First-principles data

| Formula | Case | Functional | Remark | Result |
|---|---|---|---|---|
| substrate-free ZrO<sub>2</sub> film 3 cation layers thick, cut parallel to the (101) plane of the tetragonal P42/nmc crystal | bare slab, Miller indices for a 3.6 × 3.6 × 5.2 Å cell | r2SCAN+rVV10 | not checked against measurements | distance between cation planes 1 and 2, counting inward from the surface (average of top and bottom faces) 2.903 Å |
| reaction P2* → 2 P* on Al-terminated θ-CuAl2(001) | - | harmonic transition-state theory on RPBE//rev-vdW-DF2 | the surface itself rearranges | decadic logarithm of the forward rate coefficient in s⁻¹ at 200 °C 10.0; decadic logarithm of the forward rate coefficient in s⁻¹ at 300 °C 10.5; decadic logarithm of the forward rate coefficient in s⁻¹ at 400 °C 10.8 |
| amorphous HfO2 between TiN(001) electrodes | added O atom (bonded to 4 Ti at 1.89 to 1.90 Å; 3.2 Å into the electrode from the electrode's outer plane) at interstitial O (3.2 Å into the electrode from the electrode's outer plane) in a stack | PBEsol ΔSCF on r2SCAN geometries | atoms' shifts narrowly missed their lab check; one small model of the interface; the stack has a lower, rebuilt form; the shift's zero is unsure by a few tenths of an eV; includes this model's interface dipole | ΔBE(O 1s) vs. the defect-free a-HfO<sub>2</sub> average at 3–5.5 Å from the metal -0.61 eV; initial-state O 1s binding-energy shift with respect to the mean peak position 3–5.5 Å from the metal in amorphous HfO<sub>2</sub> without the defect 0.13 eV; final-state term of ΔE<sub>B</sub>(O 1s) relative to the mean E<sub>B</sub> at 3–5.5 Å from the metal in defect-free amorphous HfO<sub>2</sub> -0.74 eV |
| 4H-SiC | Co<sub>i</sub> | G0W0@r2SCAN + r2SCAN relaxation energies | a lower state may be missing; less sure for a partly filled d or f shell; a charge may not be stable; an unsure finite-size correction; the host's gap may be too narrow; not converged with the cell's size; not checked against measurements | ε(3+/2+) − E<sub>v</sub> 0.06 eV |